Calculations on SrPtAs (P-6m2, no. 187) with HSE06 hybrid DFT (remark: doubtful: it includes the strain energy of another functional's geometry) yield a formation energy of -1.1 eV per atom.
With rVV10, we obtain for a 2D slab of Re2SSeTe2 (P-1, no. 2) (1L nanosheet) a formation energy of -0.2 eV per atom.
With PET-MAD-S 1.6 (machine-learned potential), we obtain for Y4AsP2Sb (Cmmm) a formation energy of -1.7 eV per atom.
Calculations on MgZr3N4 (I4/mmm) with HSE06 hybrid DFT (remark: doubtful: it includes the strain energy of another functional's geometry) yield a formation energy of -1.7 eV per atom.
Calculations on Ti8Ta4Co3Ni (I4/mmm) with r2SCAN meta-GGA yield a formation energy of -0.1 eV per atom.
Calculations on CsScHgF6 (P312, no. 149) with SevenNet-0+D3(BJ) (machine-learned potential) yield a formation energy of -2.9 eV per atom.
Calculations on Ag4Cd2Si2SeSTe6 (P1, no. 1) with r2SCAN meta-GGA yield a formation energy of -0.3 eV per atom.
With BLYP, we obtain for YNbO4 (P2/c, no. 13) (remark: doubtful: it includes the strain energy of another functional's geometry) a formation energy of -3.3 eV per atom.
With r2SCAN meta-GGA, we obtain for Ba2CP2Br2 (C2/m, no. 12) a formation energy of -1.4 eV per atom.
With DFT (PBEsol), we obtain for HfNb2WN4 (P-6m2, no. 187) a formation energy of -1.1 eV per atom.
Calculations on Cs2NbCl4I2 (I4/mmm, no. 139) with optB88-vdW (remark: doubtful: it includes the strain energy of another functional's geometry) yield a formation energy of -1.8 eV per atom.
With DFT-LDA, we obtain for RhPt3Cu12 (P4/mmm, no. 123) (remark: doubtful: it includes the strain energy of another functional's geometry) a formation energy of -0.1 eV per atom.
With PET-OMat-S (machine-learned potential), we obtain for VSe2 (R3m) (remark: doubtful: it includes the strain energy of another functional's geometry) a formation energy of -0.7 eV per atom.
Calculations on MnNi4Si2Ge4 (I-42m, no. 121) with HSE06 hybrid DFT (remark: doubtful: it includes the strain energy of another functional's geometry) yield a formation energy of -0.2 eV per atom.
Calculations on CrZrCN (R3m) with DFT (PBEsol) (remark: not the ground state) yield a formation energy of -0.8 eV per atom.
With r2SCAN meta-GGA, we obtain for LaCoRhPt3 (Imma, no. 74) (remark: not the ground state) a formation energy of -0.6 eV per atom.
With r2SCAN meta-GGA, we obtain for BaIr2B2 (I4/mmm, no. 139) a formation energy of -0.6 eV per atom.
Calculations on Hf2Zr2TiSe10 (Cm) with PET-OMat-S (machine-learned potential) (remark: doubtful: it includes the strain energy of another functional's geometry) yield a formation energy of -1.3 eV per atom.
Calculations on BaSrTl2I6 (R3, no. 146) with MS2 (remark: doubtful: it includes the strain energy of another functional's geometry) yield a formation energy of -1.4 eV per atom.
With DFT (PBEsol), we obtain for Ba2Lu2CuAgS6 (Amm2, no. 38) a formation energy of -1.7 eV per atom.
With DFT-LDA, we obtain for Sc6PtSe2 (P-62m, no. 189) a formation energy of -1.1 eV per atom.
Calculations on Sc5Ni4Zn (P4/mmm, no. 123) with DFT-LDA (remark: doubtful: it includes the strain energy of another functional's geometry) yield a formation energy of -0.5 eV per atom.
With PBEsol+D3, we obtain for Rb2PbO3 (Pnma, no. 62) (remark: doubtful: it includes the strain energy of another functional's geometry) a formation energy of -1.4 eV per atom.
With OFR2, we obtain for Hf8Ni4As3P (Cm) (remark: doubtful: it includes the strain energy of another functional's geometry) a formation energy of -0.9 eV per atom.
Calculations on Mg6RhAg2 (P-3m1, no. 164) with r2SCAN+SOC yield a formation energy of -0.2 eV per atom.
Calculations on Zr2Ir (I4/mcm) with r2SCAN meta-GGA yield a formation energy of -0.8 eV per atom.
Calculations on Li2SeO4 (P4_122, no. 91) with DFT (PBEsol) (remark: doubtful) yield a formation energy of -1.4 eV per atom. In the lab, Li2SeO4 (R-3) shows a formation enthalpy of -1127.7 kJ/mol (single crystal, 298.15 K, solution calorimetry).
With PET-OMAD-S (machine-learned potential), we obtain for MoSnS4 (Pmmn, no. 59) (remark: doubtful: it includes the strain energy of another functional's geometry) a formation energy of -0.4 eV per atom.
With HSE06 hybrid DFT, we obtain for CsHO (Pnma) a formation energy of -1.3 eV per atom. In the lab, CsHO (Cmcm) shows a formation enthalpy of -406 kJ/mol.
With r2SCAN meta-GGA, we obtain for Sc8In2AlGa (Imm2) a formation energy of -0.5 eV per atom.
Calculations on ordered Sn0.5Si0.3Ge0.2 (Cm, no. 8) with HSE06 hybrid DFT (remark: doubtful: it includes the strain energy of another functional's geometry) yield a formation energy of 0.1 eV per atom.
Calculations on Pb3SnSe4 (Cmmm, no. 65) with SevenNet-l3i5 (machine-learned potential) yield a formation energy of -0.5 eV per atom.